At the GGA-PBE level, Be2GaF7 (P21) shows a density of 2.77 g/cm³, an energy above competing phases of 11 meV/atom and a cohesive energy of 4.80 eV/atom. At the r²SCAN level, Tl6SnI10 (No. 163) shows a density of 6.47 g/cm³, an energy above competing phases of 12 meV/atom and a cohesive energy of 2.32 eV/atom. According to r²SCAN, kalistrontite (K2Sr(SO4)2) has a density of 3.32 g/cm³, an energy above competing phases of -11 meV/atom and a cohesive energy of 4.70 eV/atom. In experiments on K2Sr(SO4)2 (R-3m), the density is 3.32 g/cm³ (kalistrontite, from X-ray cell). At the r²SCAN+rVV10 level, TlSeO3F (No. 2) shows a density of 5.75 g/cm³, an energy above competing phases of 66 meV/atom and a cohesive energy of 3.47 eV/atom. At the GGA-PBE level, Co2Hf2Ta2O11 (No. 2) shows a density of 7.41 g/cm³, an energy above competing phases of 92 meV/atom and a cohesive energy of 6.83 eV/atom. At the r²SCAN+rVV10 level, CuO (P42/mmc) shows a density of 6.20 g/cm³, an energy above competing phases of 10 meV/atom and a cohesive energy of 4.28 eV/atom. Measurements on CuO (C2/c) find a cohesive energy of 741 kJ/mol (heats of formation). Measurements on CuO (tenorite, C2/c) find a density of 6.5 g/cm³ (mineral specific gravity). According to GGA-PBEsol, ZrCuSiAs (No. 129) has a density of 6.81 g/cm³ and a states at Fermi level of 0.16 per eV per atom. At the r²SCAN level, Li3Ni2O5 (No. 12) shows a density of 4.49 g/cm³, an energy above competing phases of 12 meV/atom and a cohesive energy of 4.44 eV/atom. At the r²SCAN level, ScMg5Au4 (No. 166) shows a density of 8.56 g/cm³, an energy above competing phases of 30 meV/atom, a cohesive energy of 3.21 eV/atom and a states at Fermi level of 0.33 per eV per atom. According to r²SCAN, LiAlGeO4 (No. 82) has a density of 3.34 g/cm³ and a cohesive energy of 5.36 eV/atom. At the r²SCAN level, Mg(CN)2 (No. 164) shows a density of 1.63 g/cm³, an energy above competing phases of 726 meV/atom and a cohesive energy of 5.18 eV/atom. According to r²SCAN, MoSiO4 (No. 12) has a density of 4.96 g/cm³ and a cohesive energy of 5.93 eV/atom.